Calculated properties

Task: estimate the r²SCAN ΔSCF result for Be on Ga's site next to a vacancy of N in wurtzite GaN [P63mc] (charge +2, atom: N with 1 Be at 1.69 Å and 3 Ga at 1.95 to 1.98 Å, 1.7 Å from the defect) (remark: such values missed their lab check).
Answer: core-level N 1s binding-energy shift (relative to the perfect crystal) 0.43 eV, initial-state part of the N 1s shift (relative to the perfect crystal) 0.37 eV and final-state (screening) part of the N 1s shift (relative to the perfect crystal) 0.06 eV

Task: estimate the LC-ωPBE-D3(BJ)/SMD//B3LYP-D4 result for rupture of the silicon–oxygen bond of the low-k organosilicate model compound Si(CH3)(OH)2-OSiH3 by the HF2⁻ anion in an aqueous medium (no further explicit waters, etchant at 1 mol/L, associative path) (remark: this method missed its lab check; with so few waters the barrier may be far off).
Answer: Gibbs energy barrier at 25 °C (largest rise from the reactants or any minimum reached first) 48.6 kJ/mol and log10 of the Eyring rate per bond in s⁻¹ (25 °C, 1 mol/L of etchant) 4.3

Q: What does r²SCAN+rVV10 give for the reaction O-Mn(EtCp)* + H2O + H2O → O-Mn(OH)* + EtCpH + H2O (co-reactant's ligand exchange; following O-H* + Mn(EtCp)2 → O-Mn(EtCp)* + EtCpH; the grafted Mn is bonded to one O and one OH of the surface) on alpha-cristobalite SiO2 (101) surface, single silanol coverage 4.9 /nm² (1.63 nm² supercell)?
A: The Mn-C distance at the transition state (a bond that the reaction breaks, longest of 5) is 3.13 Å and the lower bound on the transition state's imaginary frequency is 943 cm-1.

Q: What does r²SCAN+rVV10//rev-vdW-DF2 give for SiH2I2* on CoSi2(111) (Si-terminated) with 9.0 Cl per nm² pre-adsorbed (supercell area of 1.12 nm²) (remark: the same calculation in rev-vdW-DF2 missed its lab check on clean surfaces; the surface itself rearranges; may include a further rebuilding of the surface)?
A: The adsorption energy (negative if bound) is -0.40 eV and the change in adsorption energy from the clean surface (positive if weaker) is 0.13 eV.

Q: What does HSE06 on r²SCAN geometries give for In-doped α-Ga2O3 (R-3c) with 6.25% of the Ga sites substituted (2.6×10²¹ cm⁻³) (periodically doped with neutral impurities, r2SCAN cell parameters from before doping, excluding SOC) (remark: not checked against measurements)?
A: The number of free carriers per dopant in the host's bands is 0.00, the calculated band gap of the undoped host is 4.616 eV and the calculated gap between the doped cell's filled and empty bands (at the sampled k-points) is 4.612 eV.

Q: What does CCSD(T)//ωB97X-D3(BJ) give for the gas-phase dissociative ionization e⁻ + AsMe2(OiPr) → AsMe(OiPr) + CH3⁺ + 2 e⁻ (remark: not checked against measurements)?
A: The thermochemical threshold energy at 0 K is 12.50 eV.

Q: What does binary-encounter-Bethe (BEB) theory on G0W0 levels//ωB97X-D3(BJ) give for gaseous BCl2(hmds) (name: (bis(trimethylsilyl)amino)dichloroborane) (remark: not checked against measurements)?
A: The electron energy at the peak of the ionization cross section is 70 eV.

Q: What does r2SCAN give for Cl_N in the a-HfO2/a-SiO2 stack between TiN(001) contacts with 1.7 excess O per nm² (in the electrode's outer plane at interface 1 (with the amorphous HfO2), at a site bonded to 5 Ti, 8.6×10¹³ per cm²) (remark: one site in one model; only its sign was checked against measurements)?
A: The shift of the electron barrier (positive if the effective work function rises) is -0.11 eV.

Task: estimate the RPBE result for Ge dangling-bond defect of the Ge_2O≡Ge type near the interface of GeO2 on Ge(001) (0.9 Å into the Ge from interface 1, total charge 0, reaction: Ge-F + H2O → Ge-OH + HF) (remark: one path at one site in one model; not checked against measurements).
Answer: forward barrier 0.73 eV, reverse barrier 0.72 eV and reaction energy (final less initial state) 0.01 eV

Q: What does HSE06//r²SCAN+rVV10 give for the removal of one surface atom as GeH(g) on initially adsorbate-free p(2×2) buckled-dimer Si0.5Ge0.5(100), bearing 4.9 adsorbed H atoms per nm² (1.23 nm² supercell) (remark: not checked against measurements; an upper bound; one random arrangement of the alloy)?
A: The removal energy (at the easiest site found, with any ligands taken from the surface) is 5.86 eV.

Q: What does ωB97X-D3(BJ) give for the reactant complex of the gas-phase protolysis MoO(OH)Cl3 + H2O → MoO(OH)2Cl2 + HCl (singlet)?
A: The H-Cl distance (bond that the reaction forms) is 2.77 Å and the H-Cl Mayer bond order (bond that the reaction forms) is 0.00.

Q: What does HSE06 (partly with r²SCAN force constants) + T-matrix give for the Sc(C) defect in cubic diamond (C) (in the q = -1 charge state) (remark: not checked against measurements; from a small supercell, whose images affect the defect strongly)?
A: The lowest resonant phonon-scattering frequency (sharp or broad, from the scattering phase shifts) is 4.6 THz.

Task: estimate the r2SCAN result for an extra Ti atom in amorphous HfSiO4 (charge 0, mean over cells' lowest sites) (remark: not checked against measurements; a learned potential made the glass).
Answer: solution energy (against bulk Ti) 0.61 eV and solution energy (against a free Ti atom) -4.03 eV

Task: estimate the r²SCAN+rVV10 result for a CuLaP2S6 monolayer isostructural with monolayer CuInP2S6 (lowest-energy 1×2 search result, polar form's cell, space group P21) (remark: not checked against measurements; only roughly relaxed, and may have returned to the polar or another known form).
Answer: energy relative to the polar form -157.00 meV per 10-atom cell, magnitude of the electrostatic potential step across it 0.00 V and thickness between its outer atomic planes 4.74 Å

Q: What does PBEsol give for Mg substituting for Al at the Σ5 (310)[001] symmetric tilt grain boundary in CsCl-type RhAl (one solute atom per 0.84 nm²) (remark: not checked against measurements)?
A: The segregation energy from a substitutional site in bulk RhAl (negative if bound) (most stable site) is -0.08 eV.

Task: estimate the r²SCAN molecular dynamics result for a recoil event initiated on the nitrogen sublattice of N2 O1 Si2 (sinoite-type, a > b > c, coordinated by 3 Si, 200-atom cell, T = 0 K, initial velocity along [0.24 -0.08 -1], 35° from a bond vector toward a neighbor, aimed to miss the Si atom 1.4 Å ahead by 1.0 Å, one run at a recoil energy of 20.6 eV).
Answer: number of vacant N sites left 0.00, number of vacant O sites left 0.00, number of vacant Si sites left 0.00, number of atoms left out of place (interstitial, shifted or on another element's site) 2, number of atoms that took a like atom's site 0.00 and final distance of the struck atom from its site 2.6 Å

Q: What does r2SCAN give for an O atom (neighbours Zn at 1.94 Å (which has 4 O), In at 2.09 Å (6 O), In at 2.27 Å (6 O), In at 2.30 Å (6 O)) in amorphous InZnO_x (In/Zn = 2/1) (quenched structure 3, no defects) (remark: not checked against measurements; a learned potential made the glass)?
A: The initial-state O 1s binding-energy shift (relative to its element's mean in the defect-free film) is -0.08 eV.

Task: estimate the optB86b-vdW result for a parallel bilayer of Bi2SeTe2 sliding from AbCaB CaBcA to AbCaB AbCaB stacking (stacking listed bottom to top, anions in uppercase) (remark: not checked against measurements).
Answer: lattice constant (fixed at the lone layer's) 4.285 Å

Q: What does HSE06 give for interstitial oxygen near the interface between amorphous Al2O3 and the underlying amorphous SiO2 (0.5 Å into amorphous Al2O3 from interface 2, bonded to 1 O + 1 Si at charge +1 and to 1 Al + 1 Si at charge -2) (remark: one site in one model; the defect moves or rebonds away from this site; this method missed its lab check; includes rebonding)?
A: The vertical level above valence band of amorphous Al2O3 (charge -1 to -2) is 4.23 eV, the relaxation energy after the vertical transition (charge -1 to -2) is 2.11 eV, the vertical level above valence band of amorphous Al2O3 (charge -2 to -1) is 0.54 eV, the relaxation energy after the vertical transition (charge -2 to -1) is 1.59 eV and the mass-weighted displacement ΔQ between the charge states (-1/-2) is 4.0 amu^½ Å.

Task: estimate the transition-state theory on r²SCAN+rVV10 result for one Xe atom in amorphous GeSe2 network (bottleneck of one cell, d(center–nearest atom) = 2.04 Å in the unperturbed host, guest–host d_min = 3.29 Å for Xe···Se) (remark: not checked against measurements; a learned potential made the glass; the top is approximate, as no saddle converged; uncertain by an order of magnitude or more; a real film may be far more permeable).
Answer: log10 of the permeability in mol/(m s Pa) (that cell's, dilute gas, 25 °C) -35.4, log10 of the permeability in mol/(m s Pa) (that cell's, dilute gas, 200 °C) -27.5 and log10 of the permeability in mol/(m s Pa) (that cell's, dilute gas, 400 °C) -23.5

Task: estimate the HISS result for Li(i)–Pt(Si) in diamond cubic Si [Fd-3m, no. 227] (total magnetization (μB): 1 for q = 0, 2 for q = -1) (remark: the spin is unsure; such values missed their lab check).
Answer: relaxation energy (charge 0, from the geometry of charge -1) 0.12 eV, Huang Rhys factor (charge 0, from the geometry of charge -1) 5.3, effective phonon energy (charge 0, along the 0/-1 configuration coordinate) 22 meV, relaxation energy (charge -1, from the geometry of charge 0) 0.12 eV, Huang Rhys factor (charge -1, from the geometry of charge 0) 5.7 and effective phonon energy (charge -1, along the 0/-1 configuration coordinate) 21 meV

Task: estimate the HSE06-D3(BJ)//r²SCAN+rVV10 result for the ligand transfer F* + SiCl2(CH3)2 → Cl* + SiFCl(CH3)2, which hands Cl to a top Hf atom (originally bonded to 6 F) on HfF4(-111) (1.78 nm² cell) (remark: r2SCAN+rVV10 missed its lab check on barriers; a more strongly bound state lies off this path).
Answer: overall barrier (largest rise from any state to a later one, desorption included) 0.54 eV

Task: estimate the r2SCAN result for dissolved Ta in NbSi2 [P6222] (rich limits set by the pure elements or spontaneous vacancies, ignoring other compounds) (remark: this method missed its lab check; this route is in doubt).
Answer: equilibrium activation energy of diffusion by Nb vacancies, from its most stable site (Nb-rich) 9.01 eV and equilibrium activation energy of diffusion by Nb vacancies, from its most stable site (Si-rich) 7.41 eV

Q: What does r²SCAN with half a core hole give for an O atom (neighbours Ga at 1.88 Å (which has 4 O), Zn at 1.92 Å (3 O), In at 2.06 Å (4 O); 2.83 Å from the defect) at an O vacancy (charge +2; the missing O was bonded to 2 In and 1 Zn; nearest metals In at 2.2 Å, In at 2.3 Å, Zn at 2.5 Å, Zn at 2.9 Å and Ga at 3.5 Å) in amorphous In-Ga-Zn-O (In:Ga:Zn = 2:1:2) (remark: such values missed their lab check; a learned potential made the glass)?
A: The shift of the onset of the O K-edge absorption (relative to the same atom without the defect) is -0.70 eV and the shift of the centroid of the O K-edge absorption (relative to the same atom without the defect) is -0.12 eV.

Task: estimate the r2SCAN result for an In atom (bonded to 6 O; 3.56 Å from the defect) at an O vacancy holding two H (charge +2; as one H on metal and a hydroxyl; the missing O was bonded to 2 In and 1 Ga; nearest metals Ga at 1.8 Å, In at 2.0 Å, In at 2.3 Å, In at 3.2 Å and In at 3.5 Å) in amorphous In-Ga-Zn-O (In:Ga:Zn = 10:1:1) (remark: such values missed their lab check, which had only other elements; a learned potential made the glass).
Answer: quadrupole coupling C_Q of ¹¹⁵In 159 MHz and field-gradient asymmetry η 0.85

Q: What does r²SCAN ΔSCF give for V(Ge)–Sb(Ge) in tetragonal GeO2 (charge -3, atom: Sb with 6 O at 1.86 to 2.05 Å, part of the defect) (remark: such values missed their lab check, which had only other elements)?
A: The core-level Sb 3d binding-energy shift (relative to Sb on Ge's site at charge +1) is -1.82 eV, the initial-state part of the Sb 3d shift (relative to Sb on Ge's site at charge +1) is -1.84 eV and the final-state (screening) part of the Sb 3d shift (relative to Sb on Ge's site at charge +1) is 0.02 eV.

Task: estimate the r²SCAN with semicore states result for an O atom (bonded to 1 In and 3 Ga at 1.88 to 2.40 Å) in amorphous In-Ga-Zn oxide (In:Ga:Zn = 2:3:1) (defect-free, quenched sample 3) (remark: such values missed their lab check; a learned potential made the glass).
Answer: quadrupole coupling C_Q of ¹⁷O 3.26 MHz

Q: What does LAK on r²SCAN geometries give for an O atom (bonded to 2 In and 1 Zn at 1.84 to 2.04 Å) in amorphous In-Ga-Zn-O (In:Ga:Zn = 3:1:1) (quenched structure 8, no defects) (remark: such values missed their lab check; a learned potential made the glass)?
A: The quadrupole coupling C_Q of ¹⁷O is 4.97 MHz.

Task: estimate the RPBE on r²SCAN geometries result for vacancy-mediated migration of vanadium in hexagonal Os [P6_3/mmc, no. 194] (on the Os sublattice, in a pair with one Os vacancy) (remark: not checked against measurements).
Answer: migration barrier (within the (001) plane) 2.90 eV, upper bound on the migration barrier (in all three dimensions) 2.97 eV, top of the highest hop in which the guest moves (above the lowest guest-vacancy pair) 1.53 eV and solute-vacancy binding energy (positive if they attract) -0.03 eV

Task: estimate the r2SCAN result for N on O's site in amorphous InGaZnO4 (cooled at 270 K/ps) (at an O site originally bonded to Ga at 1.87 Å, Ga at 1.92 Å, In at 2.18 Å, Zn at 2.22 Å) (remark: a learned potential made the glass; not checked against measurements, and a related check on crystals missed; a single hole may be bound too weakly; one site in one model; may include the glass's own relaxation; includes a lasting rearrangement of the glass).
Answer: transition level below conduction band (+1/0) 0.56 eV, transition level below conduction band (0/-1) 0.55 eV, transition level above valence band (+1/0) 0.60 eV and transition level above valence band (0/-1) 0.61 eV

Task: estimate the LAK on r²SCAN geometries result for an O atom (bonded to 2 In and 1 Zn; 3.06 Å from the defect) at an O vacancy with one H 3.4 Å away (charge -1; as H on metal; the missing O was bonded to 3 In and 1 Zn; the metals nearest to the vacant site are Ga at 1.6 Å, In at 1.7 Å, In at 2.4 Å, Zn at 3.0 Å and In at 3.6 Å) in amorphous In-Ga-Zn-O (In:Ga:Zn = 2:1:1) (remark: such values missed their lab check; a learned potential made the glass; metals trap two of the electrons, and in HSE06 such forms are almost never as stable as charge +1).
Answer: quadrupole coupling C_Q of ¹⁷O 3.76 MHz

Q: What does r²SCAN-D4//ωB97X-D3(BJ) give for the gas-phase dissociative ionization e⁻ + Sc(NH2)(OiPr)2 → Sc(OiPr)2⁺ + NH2 + 2 e⁻ (remark: not checked against measurements)?
A: The thermochemical threshold energy at 0 K is 9.48 eV.